First-principles data

CsCuZrSe3 (Cmcm) by r²SCAN+rVV10 shifted to the HSE06 gap => refractive index extrapolated to infinite wavelength 2.86, high-frequency dielectric constant 8.16, index of refraction at 589 nm 3.36, birefringence in the long-wavelength limit 0.558, double refraction for 589 nm light 0.986, direct absorption onset at α = 1 μm⁻¹ 1.04 eV
orthorhombic V₆W₅Ge (Immm, No. 71) by r²SCAN => computed band gap 0.00 eV
ScMn4Al8 (I4/mmm) by r²SCAN (remark: metallic, and in good metals electrons carry most of the heat) => B/G 1.17, longitudinal acoustic velocity 7.18 km/s, S-wave velocity VS 4.54 km/s, mean sound speed 5.00 km/s, ΘD 603 K, theoretical minimum κL 1.5 W/m-K
cubic MgCr₅Se₈ (F4̄3m, No. 216) by r²SCAN => net magnetic moment μ 1.14 μ_B/atom
cubic Rb₃Mn₄F₁₂ (Im3̄m, No. 229) by r²SCAN+U => occupation n_4p per Rb atom 6.0, centre of gravity of the occupied Rb 4p states with respect to the Fermi energy -9.69 eV, occupation n_3d per Mn atom 5.0, centre of gravity of the occupied Mn 3d states with respect to the Fermi energy -3.00 eV, occupation n_2p per F atom 5.8, centre of gravity of the occupied F 2p states with respect to the Fermi energy -4.61 eV
monoclinic K₂UNp₂S₆ (C2/m, No. 12) by r²SCAN+rVV10 => nearest-neighbour U–S distance 2.70 Å, nearest-neighbour Np–S distance 2.79 Å, nearest-neighbour K–S distance 3.21 Å
orthorhombic Cu₂ZrF₈ (I222, No. 23) by r²SCAN+U => occupation n_3d per Cu atom 9.1, normalized first moment of the occupied Cu 3d projected density of states about the VBM -2.29 eV, occupation n_4d per Zr atom 1.4, normalized first moment of the occupied Zr 4d projected density of states about the VBM -3.63 eV, occupation n_2p per F atom 5.6, normalized first moment of the occupied F 2p projected density of states about the VBM -2.42 eV
rhombohedral CaMn₂HfO₆ (R3, No. 146) by r²SCAN + SOC => hafnium orbital moment m_orb for S ∥ c -0.004 Bohr magnetons, m_orb(Hf) for M ∥ a -0.002 Bohr magnetons
tetragonal Sc₄Pd₃Ag (P4/mmm, No. 123) by r²SCAN => N_3d(EF) of Sc in states/(eV·Sc atom) 0.75, N_4d(EF) of Pd in states/(eV·Pd atom) 0.19, N_4d(EF) of Ag in states/(eV·Ag atom) 0.078
trigonal K₂PbF₆ (P3̄m1, No. 164) by HSE06 => computed band gap 5.52 eV
Ti2NbSb (P4/mmm) by r²SCAN => net magnetic moment μ 0.06 μ_B/atom
tetragonal Ta₈Mo (I4/mmm, No. 139) by r²SCAN => average Bader charge of Ta 0.08 e, average Bader charge of Mo -0.63 e
monoclinic Sc₈MgNi₂ (C2/m, No. 12) by r²SCAN => (ρλ)_max (worst transport axis) 99.9 ×10⁻¹⁶ Ω m²
tetragonal RuIrGa₂ (P4/mmm, No. 123) by r²SCAN => computed SOC-corrected band gap 0.00 eV
BaPdPtBi2 (P21/m) by r²SCAN+rVV10 => average Bader charge of Ba 1.30 e, average Bader charge of Pd -0.56 e, average Bader charge of Pt -1.07 e, average Bader charge of Bi 0.17 e
MgHf4In5 (P4/mmm) by r²SCAN => mean atomic volume 21.5 Å3/atom